α-cristobalite SiO<sub>2</sub>(101) with 4.9 × 10¹⁴ F atoms per cm², ligand transfer F* + WCl6 → Cl* + WFCl5, which hands Cl to a top Si atom (originally bonded to 3 O and 1 F), 1.63 nm² surface cell by r²SCAN+rVV10 (remark: not checked against measurements) -> binding energy of the reactant on the surface before reaction (negative if bound) -0.44 eV, reaction energy from the separated reactants to the separated products 0.28 eV, ΔE from separated reactants to adsorbed products, prior to desorption -0.17 eV, E<sub>des</sub>(product) 0.44 eV